DFT results

crystal  symmetry  case  theory  remark  result
an isolated pair of neutral Cr and Br atoms  -  lowest electronic state found, relative to the separate atoms  scalar-relativistic r2SCAN  not checked against measurements  E_int at R = 1.2 Å 47.79 eV; E_int at R = 1.3 Å 30.38 eV; E_int at R = 1.4 Å 18.89 eV; E_int at R = 1.5 Å 11.14 eV; E_int at R = 1.6 Å 5.897 eV; E_int at R = 1.8 Å -0.001 eV
methylated a-SiO2 representing SiOCH, with surface densities of 2.8 nm⁻² for Si-CH3 and 1.4 nm⁻² for OH  -  reaction O-[C3H9Si]* + RuCp2 → O-Ru(C5H5)* + [C3H9Si]C5H5 (RuCp2 = bis(cyclopentadienyl)ruthenium) at a full inhibitor layer of (dimethylamino)trimethylsilane (bound by SiMe3(NMe2) + H* → SiC3H9* + C2H7N; 0.7 per nm²), supercell area 1.45 nm², p_gas = 10 Pa  transition-state theory on rev-vdW-DF2//r2SCAN+rVV10  not checked against measurements; a higher saddle may lie on the way; from a constrained structure, not a true saddle; one patch of a glass that a learned potential made; the slab may have a lower form; with estimated vibrations  log10 k_fwd (k_fwd in s⁻¹, adsorbed reactant) at 250 °C -21.1
amorphous InGaZnO4 surface with OH at an areal density of 6.9 nm⁻²  -  surface Ga atom (bonded to 4 O, and to N of the adsorbate; 0.9 Å below the adsorbate-free surface's top heavy atom; one of 2 alike) beside intact adsorbed Sn(NMe2)4, adsorption density 0.86 nm⁻²  r2SCAN on r2SCAN+rVV10 geometries  one small patch, and a learned potential made the glass; the surface is metastable, as it has a lower form; at best metastable, as a reacted form is lower  ground-state Bader charge of Ga 1.89 e; Bader charge of Ga with the core hole (hole charge included) 2.26 e; CLS_max − CLS_min for Ga 2p3/2 over like atoms (initial state) 0.19 eV
anatase-phase TiO2  -  (001) film strained 50% of the way to the lattice of CaRuO3, space group I41/amd, the ideal anatase cell's axes a ≤ b, single domain at 0 K and fixed strain  GGA-PBEsol  the same calculation in r2SCAN+rVV10 missed its lab check  effective dielectric constant perpendicular to the film plane over a ±1 MV/cm field range 29.4; electric-field-induced polarisation normal to the film plane at 1 MV/cm 2.52 μC/cm2; ESD (1 MV/cm, field normal to film) 1.26 J/cm³
amorphous In-Ga-Zn oxide (In:Ga:Zn = 10:1:1)  -  O atom (bonded to 2 In and 1 Zn; 3.22 Å from the defect) at an O vacancy holding one H (charge +1; as H on metal; the missing O was bonded to 3 In; nearest metals In at 1.8 Å, In at 2.2 Å, In at 2.3 Å, In at 3.2 Å and In at 3.6 Å)  HSE06 on r2SCAN geometries  such values missed their lab check; a learned potential made the glass  ¹⁷O NMR quadrupolar coupling parameter C_Q 4.54 MHz
polar orthorhombic (Pca21) ZrO2 with Ce on 6.25% of the cation sites  -  (001) film at -2% biaxial strain, one quasi-random Zr30Ce2O64 cell, uniform polarization reversal with oxygen crossing the cation planes, through Pbcm  GGA-PBEsol  not checked against measurements  polarisation switching barrier 115.1 meV per formula unit; energy of the switched state relative to the initial state, with the dopant sites unchanged -0.2 meV per formula unit; spontaneous polarisation along c, taken as half the switched charge 67.3 μC/cm2
β-Si3N4  -  complex of a N vacancy and C incorporated on the Si sublattice, charge 0, spin 1/2, on the N site with 3 Si at a mean 1.73 Å, about Cs symmetry, nucleus: Si with 3 N at 1.75 to 1.77 Å, 3.28 Å from the atom with the most spin  DD-PBE0 on HSE06 geometries  the isotropic part lacks core polarization  ²⁹Si isotropic hyperfine coupling constant -9.89 MHz; ²⁹Si anisotropic hyperfine parameter b (with A∥ = a + 2b) -1.38 MHz
an isolated pair of neutral Te and Au atoms  -  lowest electronic state found, relative to the separate atoms  scalar-relativistic LDA  not checked against measurements  E_int at R = 1.5 Å 33.20 eV; E_int at R = 1.6 Å 19.76 eV; E_int at R = 1.8 Å 5.330 eV; E_int at R = 2 Å -0.616 eV; E_int at R = 2.2 Å -2.807 eV; E_int at R = 2.4 Å -3.342 eV
AlTi  P4/mmm, No. 123  O atoms randomly occupying interstitial sites, 11.8 defects per 100 lattice sites  GGA-PBEsol  -  shortest O–O distance 2.69 Å; d_min(O–Al) 1.81 Å; d_min(O–Ti) 2.01 Å; shortest Al–Al distance 2.71 Å; d_min(Al–Ti) 2.64 Å; shortest Ti–Ti distance 2.71 Å
slab model of the orthorhombic Pca21 ZrO2 (001) surface (free-standing, 6 cation layers)  -  polar axis along c, under +1.5% biaxial strain, 1 OH⁻ adsorbed on the positive surface and 1 H⁺ on the negative surface per 27 Å² cell  LDA on r2SCAN+rVV10 geometries  not checked against measurements; rough, as the bare film leaves this phase  reaction energy relative to the bare film per pair of charges added to the surfaces, with uptake of H2O (negative if favorable) -0.993 eV
the aqueous reaction Si(CH3)3(NHSi(NH2)3) + HF → Si(CH3)3(NH2) + SiF(NH2)3  -  undissociated molecules at 1 mol/L in pure water, no explicit solvent  ωB97M-V/SMD//B3LYP-D4  checked against only a few measurements; the continuum hydrates HF too weakly  ΔG_rxn at 25 °C -88.1 kJ/mol; electronic reaction energy -71.6 kJ/mol
pristine TiN(100)  -  ordered monolayer of the carboxylic acid C9H18O2 (R-COOH → RCOO* + ½ H2, R = octyl), 3.2 molecules per square nanometre, with 2 in the computational cell  optB88-vdW on rev-vdW-DF2 geometries  not checked against measurements; noisy by about 0.05 eV  bare-surface work function Φ0 3.19 eV
RhAl  Pm-3m  B trapped at a vacancy of Rh, B next to 8 Al and 6 Rh  r2SCAN+rVV10 on rescaled r2SCAN geometries  not checked against measurements  binding energy Eb between the vacancy and the B interstitial (zero-point vibrations omitted, positive if binding is favourable) 1.55 eV; trapping energy of interstitial boron at the vacancy (positive if trapping is favourable, including r2SCAN zero-point energy) 1.64 eV
two-atom system of uncharged S and Ti in free space  -  lowest-energy state found, with respect to the isolated atoms  scalar-relativistic LDA  not checked against measurements  E_int at R = 1.6 Å -1.736 eV; E_int at R = 1.8 Å -5.387 eV
I4/mmm Pt2Si(112) with a flat, clean surface  -  single primitive cell in the surface plane, no lateral supercell  r2SCAN + Boltzmann transport  this method missed its lab check on pure metals  diffuse scattering fraction 1 - p (0 for specular scattering) 0.762; current-direction-averaged slope of film resistivity versus inverse thickness per surface, thick-film limit 22.87 μΩ cm nm; resistivity increase due to surface scattering times film thickness, per surface, for thick films carrying current along [11-1] 19.78 μΩ cm nm; resistivity increase due to surface scattering times film thickness, per surface, for thick films carrying current along [1-10] 25.94 μΩ cm nm; unrelaxed 1 − p, with p the Fuchs specularity parameter (0 for specular reflection) 0.780; resistivity size-effect coefficient per surface, Δρ × t, thick-film limit, diffuse limit (p = 0) 29.99 μΩ cm nm
In2O3 in the amorphous state  -  In atom (bonded to 7 O; to 6 O without the defect; 2.79 Å from the defect) at interstitial H (charge -1; as a hydroxyl; nearest metals In at 2.4 Å, In at 2.5 Å, In at 2.6 Å, In at 2.8 Å and In at 3.1 Å)  LAK on r2SCAN geometries  such values missed their lab check, which had only other elements; a learned potential made the glass; the structure isn't a minimum in HSE06; metals trap two of the electrons, and in HSE06 such forms are almost never as stable as charge +1; includes a lasting rearrangement of the glass; the sign means little, as η is near 1  nuclear quadrupole interaction constant C_Q(¹¹⁵In) 98 MHz